Cu$_{4}$SiZn (Cmcm) / r²SCAN / nearest neighbours (Cu–Cu): 2.45 Å / nearest neighbours (Cu–Si): 2.47 Å / nearest neighbours (Cu–Zn): 2.49 Å
Ga$_{2}$In$_{5}$Sn$_{5}$ (C2/m) / r²SCAN / energy of formation: 0.13 eV per atom
FeCo3 (I4/mmm) / r²SCAN / mean Bader charge (Fe): 0.28 e / mean Bader charge (Co): -0.09 e
B$_{2}$IrTa$_{2}$ (Immm) / r²SCAN / plasma frequency: 4.51 eV / rms Fermi velocity: 4.65 ×10⁵ m/s / resistivity times mean free path: 12.3 ×10⁻¹⁶ Ω m² / lowest plasma frequency: 3.81 eV / highest plasma frequency: 5.64 eV / resistivity times mean free path along best axis: 7.85 ×10⁻¹⁶ Ω m²
Ba$_{2}$CrMnO$_{6}$ (C2/m) / r2SCAN+U / electron mass (at 18° from c): 4.0 m_e / electron mass (along b): 4.4 m_e / electron mass (at 18° from the normal to the bc plane): 7.2 m_e
CuNi$_{6}$V$_{2}$ (P4$_{2}$/mnm) / r²SCAN / nearest neighbours (Ni–Cu): 2.45 Å / nearest neighbours (V–Ni): 2.45 Å
BaInSi (Imma) / r²SCAN / interband ε2 (0.5 eV): 32 / interband ε2 (0.75 eV): 25 / interband ε2 (1 eV): 21 / interband ε2 (1.25 eV): 17 / interband ε2 (1.5 eV): 14 / interband ε2 (2 eV): 10
AuSe$_{3}$Te$_{4}$Y$_{8}$ (R-3m) / r2SCAN+rVV10 / wavelength (dip in reflectance): 400 nm / reflectance (dip in reflectance): 21 %